With DFT-r2SCAN, we obtain for CsMgI₃(101̄0) surface [P6₃/mmc, No. 194] (film thickness 14.1 Å) an electron affinity χ of 1.59 eV.

Calculations on Sr at the Ba position (Sr_Ba) in Ba₂CdWO₆ [I4/m, No. 87] (1 out of 6) with LAK (remark: doubtful: it includes the strain energy of another functional's geometry) yield a ΔE_sub of 0.27 eV.

Calculations on TiNiAl₂(112̄0) surface [P3m1, No. 156] (film thickness 9.8 Å) with PET-OMat-S (machine-learned potential) yield a surface energy of 1.28 J/m2.

With DFT-PBEsol, we obtain for a neutral Pd vacancy defect (Vac_Pd) in Mg₃Y₃RhPd₂ [P31m, No. 157] (calculated in a cell of 27 atoms) a D(E) averaged from about 0.4 eV below to about 0.4 eV above EF of 0.743 states/eV per atom.

Calculations on V₂AgO₆(100) surface [P1̄, No. 2] (film thickness 6.9 Å) with HISS yield a calculated band gap of 2.36 eV.

With DFT-r2SCAN, we obtain for SrAg₃Ga(100) surface [I4mm, No. 107] (film thickness 4.7 Å) an average nearest-neighbor distance of 2.694 Å, a slab thickness between the outermost nuclei of 2.631 Å and a minimum nearest-neighbour distance of 2.552 Å.

With DFT-PBEsol, we obtain for La₂CoCuO₆(112̄0) surface [R3̄, No. 148] (film thickness 5.5 Å) a D(E) averaged from about 0.2 eV below to about 0.2 eV above EF of 0.389 states/eV per atom, a near-EF spin polarization of -75.14 % and a max. atomic spin moment ms of 1.835 μ_B.

With DFT-PBEsol, we obtain for Ta at the Zr position (Ta_Zr) in Zr₂FeAl₃ [R3̄m, No. 166] (1 out of 8) a ΔE_sub of 0.65 eV.

Calculations on Ru at the Pt position (Ru_Pt) in Pt₂Al₃ [P3̄m1, No. 164] (1 out of 18) with rSCAN yield a D(E) averaged from about 0.4 eV below to about 0.4 eV above EF of 0.208 states/eV per atom.

Calculations on the (010) surface of SrAu2SnSe4 [I222] (19.7 Å film) with DFT-PBEsol yield a surface energy of 0.31 J/m2.

With DFT (LDA), we obtain for Ni3Ag5 [Cmmm] (remark: doubtful: it includes the strain energy of another functional's geometry) an enthalpy of formation of 0.26 eV/atom.

Calculations on Pb at the Ti position (Pb_Ti) in Ti₄O₅ [I4/m, No. 87] (1 out of 16) with rMS-RPBEl (remark: doubtful: it includes the strain energy of another functional's geometry) yield a ΔE_sub of 5.87 eV.

With DFT-r2SCAN, we obtain for Hg at the Al position (Hg_Al) in Ta₃AlC₂ MAX phase (dopant: Hg, 12.5%) an a-axis length of 3.093 Å, a cell parameter along the c axis of 19.28 Å, an avg. dopant–NN distance (12 neighbors) of 3.001 Å and a ΔV/V (per-atom volumes) of 0.764 %.

Calculations on Mg9AlPd4Cu2 [Cm] (middle pair) with HISS (remark: doubtful: it includes the strain energy of another functional's geometry) yield a pair interaction energy (negative = attractive) of 0.010 eV.

With SG4, we obtain for a (10-10) film of Ti6SnSb2 (about 12 Å thick (on the ordered crystal's own axes)) a D(E) averaged from about 0.2 eV below to about 0.2 eV above EF of 1.250 states/eV per atom.

Calculations on I at the Te position (I_Te) (6-fold site) in Sb₈Te₃ [C2/m, No. 12] (1 out of 9) with HSE06+D3(BJ) yield a ΔE_sub of 0.14 eV.